Calculated properties

formula, space group, case, functional, remark, result
CHOH on CH₂CHCH₂-precovered Rh(211) (2.8 CH₂CHCH₂/nm²), -, supercell area of 1.07 nm², optB88-vdW//rev-vdW-DF2, the same calculation in rev-vdW-DF2 missed its lab check on clean surfaces; an adsorbed state may be short-lived, ΔE_ads relative to the clean surface (positive = weaker adsorption) 0.40 eV
ordered Ga₀.₅Al₀.₅Sb, P-4m2, "Fe at the Ga position (Fe_Ga), alloy with ordered site occupancies", r2SCAN+rVV10 with HSE06 band edges, this method missed its lab check, most positive thermodynamically stable charge state 0.00 e; lowest stable charge state q -1 e
V substituted at the Ta position in non-crystalline Ta₃₉Al₁₄N₄₇, -, mean of the per-site values, r²SCAN, a learned potential made the glass, Q_B(V) 1.29 e; volume of the Bader basin of V 10.5 Å3; local moment on the V atom 1.00 Bohr magnetons; shortest interatomic distance from V 2.02 Å
C54 TiSi₂(001)/TiN(111) (N-terminated) coincidence interface with Sb at a substitutional Si site, -, "substituting on the most open Si site, one solute atom per 1.38 nm², matched at 7:19 surface cells, rotated by 4.2°, TiN strained by -3.1% and -3.6%, with a the shortest axis and c the longest", r²SCAN, "not checked against measurements; an idealized interface, with no sites tried inside the TiN", energy of the segregated solute minus that of the solute on a substitutional site in bulk TiSi₂ -0.53 eV
"fluorinated wurtzite ZnO(10-10) slab, 11.9 F per nm²", -, "O atom (bonded to H and C; donating an H bond to O) of intact adsorbed hexafluoroacetylacetone (enol), surface coverage 0.75 nm⁻²", r2SCAN ΔSCF on r2SCAN+rVV10 geometries, "its lab check passed, but had no case like this; the surface is metastable, as it has a lower form; at best metastable, as a reacted form is lower; a bond of the surface opens; less sure, as electrons probably drifted into a level that the hole pulls down", "O 1s binding energy (referenced to the vacuum level of the adsorbate-free surface, calibrated to one measured line) 540.88 eV; O 1s BE shift from the substrate signal 3.71 eV; screening component of the substrate-referenced oxygen 1s binding-energy shift 1.71 eV"
germanium interstitial in amorphous In₂O₃, -, E_F at midgap, r²SCAN, "not checked against measurements; a learned potential made the glass; the cell was lower at charge +3, which isn't counted", stable charge state q 4 e
a-InGaZnO (In:Ga:Zn = 1:2:1), -, "O atom (bonded to 1 In and 2 Ga; 2.63 Å from the defect) at an O vacancy (charge 0; the missing O was bonded to 1 In and 3 Ga; nearest metals Ga at 1.4 Å, In at 2.0 Å, Ga at 2.3 Å, Ga at 2.6 Å and Ga at 3.5 Å)", r²SCAN, such values missed their lab check; a learned potential made the glass, electric quadrupole coupling constant C_Q of the O-17 nucleus -4.55 MHz; asymmetry parameter η of the electric field gradient tensor 0.78
O interstitial near the SiO₂/4H-SiC(11-20) interface, -, "on the a-SiO₂ side, 1.0 Å from interface 2, bonds to Si: 2 at charge +2, 2 at charge -2", r²SCAN, one site in one model; includes a wider rearrangement of the stack; the defect moves or rebonds away from this site; its depth differs with its charge; the same calculation in HSE06 missed its lab check, defect level (+2/+1) above E_V of 4H-SiC 1.38 eV; defect level (+1/0) above E_V of 4H-SiC 1.94 eV